Simulation summary

Q: What does r2SCAN give for an O atom (bonded to 4 Zn; 2.92 Å from the defect) (the higher in shift of 2 such) at an O vacancy holding one H (charge +1; as H on metal; the missing O was bonded to 5 Zn; nearest metals Zn at 1.9 Å, Zn at 2.3 Å, Zn at 2.3 Å, Zn at 2.4 Å and Zn at 2.7 Å) in amorphous Ga-Zn oxide (Ga:Zn = 1:5) (remark: not checked against measurements; a learned potential made the glass; without the cell's charged background, about 0.2 eV higher per unit of positive charge; with the core hole its sign may differ)?
A: The initial-state chemical shift of the O 1s binding energy from its mean in the defect-free film is 0.27 eV and the initial-state O 1s core-level binding energy shift relative to the same atom in the defect-free structure is 0.10 eV.